Simulation summary

* gas-phase bond cleavage in BiBr₃⁻ yielding BiBr₂ + Br⁻: ωB97M-V//ωB97X-D3(BJ) (remark: not checked against measurements) energy of dissociation at 0 K 1.67 eV
* Cl atom loss from gas-phase ZnCl(OCH₂CF₃)⁻ to give Zn(OCH₂CF₃)⁻: ωB97M-V//ωB97X-D3(BJ) (remark: not checked against measurements) energy of dissociation at 0 K 3.48 eV
* gas-phase dissociation Co(allyl)(CO)⁻ → Co(CO)⁻ + allyl: ωB97M-V//ωB97X-D3(BJ) (remark: not checked against measurements; spin-contaminated) energy of dissociation at 0 K 3.01 eV
* SiO(OH)₂⁻(g) → SiO(OH)(g) + OH⁻(g): ωB97M-V//ωB97X-D3(BJ) (remark: not checked against measurements) energy of dissociation at 0 K 4.21 eV
* gas-phase dissociation GaMe2(OAc)⁺ → GaMe2⁺ + OAc: ωB97M-V//ωB97X-D3(BJ) (remark: not checked against measurements) energy of dissociation at 0 K 1.98 eV
* gas-phase cleavage of the parent ion MoCl₃(NH₂)⁺ into the fragment ion MoCl₂(NH₂)⁺ and atomic Cl: ωB97M-V//ωB97X-D3(BJ) (remark: not checked against measurements) energy of dissociation at 0 K 3.50 eV
* gas-phase dissociation SiMe2⁻ → SiMe⁻ + CH3: ωB97M-V//ωB97X-D3(BJ) (remark: not checked against measurements) energy of dissociation at 0 K 2.84 eV
* gas-phase cleavage of the parent ion SnCl₂Br⁺ into the fragment ion SnClBr⁺ and atomic Cl: ωB97M-V//ωB97X-D3(BJ) (remark: not checked against measurements) energy of dissociation at 0 K 3.08 eV
* gas-phase dissociation ZnEt(NHMe)⁻ → Zn(NHMe) + C2H5⁻: ωB97M-V//ωB97X-D3(BJ) (remark: not checked against measurements; the ion is at best metastable) energy of dissociation at 0 K 2.83 eV
* the gas-phase dissociation Ni(acac)⁺ → Ni + acac⁺ (rearranged), acac: acetylacetonato: ωB97M-V//ωB97X-D3(BJ) (remark: not checked against measurements) energy of dissociation at 0 K 5.08 eV
* gas-phase dissociation PMe2(NCO)⁻ (in loosely held pieces) → PMe(NCO)⁻ + CH3: ωB97M-V//ωB97X-D3(BJ) (remark: not checked against measurements; the ion is at best metastable; a dipole-bound anion wouldn't show in this basis) energy of dissociation at 0 K 1.85 eV
* the gas-phase dissociation SiFBrI2⁺ → SiFBrI⁺ + I: ωB97M-V//ωB97X-D3(BJ) (remark: not checked against measurements) energy of dissociation at 0 K 1.14 eV
* gas-phase dissociation GaH2(NMe2)⁺ → GaH(NMe2) + H⁺: ωB97M-V//ωB97X-D3(BJ) (remark: not checked against measurements) energy of dissociation at 0 K 9.07 eV
* gas-phase dissociation TaF5(NH3)⁺ (in loosely held pieces) → TaF5⁺ + NH3: ωB97M-V//ωB97X-D3(BJ) (remark: not checked against measurements) energy of dissociation at 0 K 3.96 eV
* gas-phase dissociation GaBr3(NHMe2)⁻ → GaBr2(NHMe2) + Br⁻: ωB97M-V//ωB97X-D3(BJ) (remark: not checked against measurements) energy of dissociation at 0 K 1.49 eV
* dissociation of gaseous RuF₂(CO)₄⁺ into RuF(CO)₄ and F⁺: ωB97M-V//ωB97X-D3(BJ) (remark: not checked against measurements) energy of dissociation at 0 K 12.25 eV